{"formula": "BN", "sg": "F-43m", "case": "Cr on B's site, charge -1, spin 2, about Cs symmetry, nucleus: B with 4 N at 1.51 to 1.58 Å, 2.61 Å from the atom with the most spin, mean of 2 alike", "xc": "PBEsol on HSE06 geometries", "isotropic component of the boron-11 hyperfine interaction [MHz]": 4.41, "dipolar hyperfine coupling T of ¹¹B (A∥ = a_iso + 2T) [MHz]": 1.08, "¹¹B nuclear quadrupole coupling eQV_zz/h [MHz]": -0.38, "N↑ − N↓ in the atom's Voronoi cell [electrons]": 0.027}